Simulation summary

Calculations on LiAg3Ir2O6 (space group C2/m, No. 12) (-2% uniaxial strain along [010]) with DFT-PBE yield a DOS near EF (about ±0.4 eV) of 0.480 states/eV per atom, an electron spin polarization in an energy window around EF of -40.97 %, a maximum spin magnetic moment on a single atom of 0.620 Bohr magnetons, an energy difference ΔE with respect to the unstrained lattice of 1.520 meV/atom and a uniaxial stress (tension positive) of -1.683 GPa. Calculations on CrFe3Ge8 (space group C222, No. 21) with optB88-vdW yield a DOS near EF (about ±0.4 eV) of 0.566 states/eV per atom, an electron spin polarization in an energy window around EF of -9.62 % and a maximum spin magnetic moment on a single atom of 1.383 Bohr magnetons.